At the rev-vdW-DF2 level, solid Al2(C5H12N2)(Me)4 (P2/c phase, molecular solid, 2 formula units in each primitive cell) (remark: this method missed its lab check on differences between like compounds; probably too high, as the crystal has no thermal expansion or disorder) shows a solid-to-vapor entropy change at 1 bar and 298 K of 214 J/(mol K).
According to rev-vdW-DF2, solid Al2(C12H18N2O2)(Me)4 (C12H18N2O2 has SMILES CC([O-])=CC(C)=NCCN=C(C)C=C(C)[O-]) (molecular crystal, space group P1̄, Z = 1 in the primitive cell) (remark: this method missed its lab check on differences between like compounds; probably too high, as the crystal has no thermal expansion or disorder; a very soft mode may overstate the entropy and pressure) has a solid-to-vapor entropy change at 1 bar and 298 K of 293 J/(mol K).
According to rev-vdW-DF2, the sublimation 1/2 Al2(C6H11O)2Cl4(s) → AlC6Cl2H11O(g) (C6H11O has SMILES [O-]C1CCCCC1) (molecular crystal, space group P-1, 1 formula unit per primitive cell) (remark: this method missed its lab check on differences between like compounds; probably too high, as the crystal has no thermal expansion or disorder) has a solid-to-vapor entropy change at 1 bar and 298 K of 229 J/(mol K).
According to rev-vdW-DF2, solid Al(C7H13N)Cl2H (C7H13N has SMILES C1CN2CCC1CC2) (molecular crystal, space group P21/c, hypothetical packing copied from the Ga analogue) (remark: this method missed its lab check on differences between like compounds; probably too high, as the crystal has no thermal expansion or disorder) has a solid-to-vapor entropy change at 1 bar and 298 K of 193 J/(mol K).
At the rev-vdW-DF2 level, solid C2H8ClNOSi (SMILES C[N+]1(C)O[SiH2-]1Cl) (P1̄ phase, molecular solid, 2 formula units in each primitive cell) (remark: this method missed its lab check on differences between like compounds; probably too high, as the crystal has no thermal expansion or disorder) shows a solid-to-vapor entropy change at 1 bar and 298 K of 190 J/(mol K).
At the rev-vdW-DF2 level, the sublimation In2(C2H7N2)2(Me)4(s) → In2(C2H7N2)2(Me)4(g) (C2H7N2 has SMILES CN(C)[NH-]) (molecular crystal, space group P-1, 1 formula unit per primitive cell, hypothetical packing copied from the Ga analogue) (remark: this method missed its lab check on differences between like compounds; probably too high, as the crystal has no thermal expansion or disorder; the real compound may be bridged, and far less volatile) shows a solid-to-vapor entropy change at 1 bar and 298 K of 236 J/(mol K).
At the rev-vdW-DF2 level, the sublimation Cu2(C11H23N2O)2(s) → Cu2(C11H23N2O)2(g) (C11H23N2O has SMILES CC(C)N=C([N-]C(C)C)OC(C)(C)C) (molecular solid, SG Pbca, 4 f.u./cell) (remark: this method missed its lab check on differences between like compounds; probably too high, as the crystal has no thermal expansion or disorder) shows a solid-to-vapor entropy change at 1 bar and 298 K of 296 J/(mol K).
According to rev-vdW-DF2, the sublimation 1/2 Os2(C5HF6N2)2(CO)6(s) → OsC8F6HN2O3(g) (C5HF6N2 has SMILES FC(F)(F)c1cc(C(F)(F)F)[n-]n1) (P4̄21m phase, molecular solid, 2 formula units in each primitive cell) (remark: this method missed its lab check on differences between like compounds; probably too high, as the crystal has no thermal expansion or disorder) has a solid-to-vapor entropy change at 1 bar and 298 K of 285 J/(mol K).
According to rev-vdW-DF2, solid Hf(C11H19O2)4 (C11H19O2 has SMILES CC(C)C(=O)C=C([O-])CC(C)(C)C) (molecular crystal, space group C2/c, 2 formula units per primitive cell) (remark: this method missed its lab check on differences between like compounds; probably too high, as the crystal has no thermal expansion or disorder; a very soft mode may overstate the entropy and pressure) has a solid-to-vapor entropy change at 1 bar and 298 K of 329 J/(mol K).
At the rev-vdW-DF2 level, the sublimation Ga2(C5H10N)2H4(s) → Ga2(C5H10N)2H4(g) (C5H10N has SMILES C1CC[N-]CC1) (P21/c phase, molecular solid, 2 formula units in each primitive cell) (remark: this method missed its lab check on differences between like compounds; probably too high, as the crystal has no thermal expansion or disorder) shows a solid-to-vapor entropy change at 1 bar and 298 K of 208 J/(mol K).
According to rev-vdW-DF2, the sublimation 2 Al(tmeda)H3(s) → Al2C12H38N4(g) (polymeric chains, space group P21/c, 4 formula units in the primitive cell) (remark: this method missed its lab check on differences between like compounds; probably too high, as the crystal has no thermal expansion or disorder) has a solid-to-vapor entropy change at 1 bar and 298 K of 276 J/(mol K).
At the rev-vdW-DF2 level, solid C5H10Si (SMILES C#C[Si](C)(C)C) (molecular crystal, space group P21, 6 formula units per primitive cell) (remark: this method missed its lab check on differences between like compounds; probably too high, as the crystal has no thermal expansion or disorder) shows a solid-to-vapor entropy change at 1 bar and 298 K of 165 J/(mol K).